Simulation summary

compound, symmetry, method, mean free path of electrons at 300 K in r2SCAN [nm]
AlZn2Zr, "P4/mmm, #123", "phonons alone in r²SCAN, at 300 K", 14.0
CaOsAsF, P4/nmm, "phonons alone in r²SCAN, at 300 K", 8.3
Ni2ZnZr, "P63/mmc, #194", "phonons alone in r²SCAN, at 300 K", 6.1
BrGa2La2, "P63/mmc, #194", "phonons alone in r²SCAN, at 300 K", 6.0
GeHNb3, "P42/mmc, #131", "phonons alone in r²SCAN, at 300 K", 3.9
Sc2RuAg3, P4/mmm, "phonons alone in r²SCAN, at 300 K", 14.4
Rh2Si2Th, "I4/mmm, #139", "phonons alone in r²SCAN, at 300 K", 7.9
PrPd4Ag5, P4/mmm, "phonons alone in r²SCAN, at 300 K", 25.6
GeHLaNi, "P4/nmm, #129", "phonons alone in r²SCAN, at 300 K", 3.3
antiperovskite La3InN, Pm-3m, "phonons alone in r²SCAN, at 300 K", 6.8
gamma-CuTi-type AgZr, -, "phonons alone in r²SCAN, at 300 K", 8.6
Hf2TlC, P63/mmc, "phonons alone in r²SCAN, at 300 K", 18.0
B6Hf2Th, "P6/mmm, #191", "phonons alone in r²SCAN, at 300 K", 38.5
N3Nb2, "P-4m2, #115", "phonons alone in r²SCAN, at 300 K", 3.0
NbW, Imma, "phonons alone in r²SCAN, at 300 K", 14.0
AlIrLiMg, "P4/nmm, #129", "phonons alone in r²SCAN, at 300 K", 14.7
LiPd2Cu, P4/mmm, "phonons alone in r²SCAN, at 300 K", 37.4
BaNi2Ge, P63/mmc, "phonons alone in r²SCAN, at 300 K", 5.3
Rh2SbTe2, "P63/mmc, #194", "phonons alone in r²SCAN, at 300 K", 5.4
ThSnS, P4/nmm, "phonons alone in r²SCAN, at 300 K", 15.1
BeSiZr, "P-6m2, #187", "phonons alone in r²SCAN, at 300 K", 39.6
NaCa2Cu3Sb3, P-6m2, "phonons alone in r²SCAN, at 300 K", 17.3
Ba2Pt, "R-3m, #166", "phonons alone in r²SCAN, at 300 K", 18.5
BeRh3SiZn, "P3m1, #156", "phonons alone in r²SCAN, at 300 K", 39.0
GaP4Rb2Zn3, "C222, #21", "phonons alone in r²SCAN, at 300 K", 6.7
rock-salt columbium carbide, "Fm-3m, #225", "phonons alone in r²SCAN, at 300 K", 3.2
Au2LaY, "Amm2, #38", "phonons alone in r²SCAN, at 300 K", 6.2
Al4LiNi2, "P4/mmm, #123", "phonons alone in r²SCAN, at 300 K", 15.2
stumpflite (PtSb), -, "phonons alone in r²SCAN, at 300 K", 6.6
Li2MgGa2, R-3m, "phonons alone in r²SCAN, at 300 K", 7.5
CaPd3In2, P6mm, "phonons alone in r²SCAN, at 300 K", 22.3
PdBi2, I4/mmm, "phonons alone in r²SCAN, at 300 K", 3.6